Computed values

[DFT (r2SCAN)] Al7BN8 (Cm), substitutional Pd impurity at the B site (Pd(B)), ordered alloy (remark: the spin is unsure): local magnetic moment on the Pd atom in charge state -2, within its PAW sphere = 0.64 Bohr magnetons